DFT results

baddeleyite-type HfO₂, C substituting for O next to Mg substituting for Hf (C_O–Mg_Hf), charge +2, on the O site with 3 Hf at 2.04 to 2.14 Å
functional: r²SCAN
Bader charge of one O atom 1.5 Å from the defect center: -1.31 e
Bader charge of one O atom 1.7 Å from the defect center: -1.30 e
Bader charge of one O atom 2.3 Å from the defect center: -1.40 e
Bader charge of one O atom 2.7 Å from the defect center: -1.40 e
Bader charge of one Hf atom 2.9 Å from the defect center: 2.62 e
Bader charge of one O atom 3.0 Å from the defect center: -1.38 e